Computed values

r2SCAN meta-GGA gives orthorhombic KAgF2 (potassium silver fluoride) [Pmma, No. 51] (remark: doubtful: the cell and its end members may not have kept one structure) an energy of mixing from AgF and KF in the P63/mmc structure of 39.45 meV/atom.
DFT (PBEsol) gives orthorhombic K3Ag5F8 (potassium silver fluoride) [Amm2, No. 38] (remark: doubtful: the cell and its end members may not have kept one structure) an energy of mixing from AgF and KF in the P63/mmc structure of 47.24 meV/atom.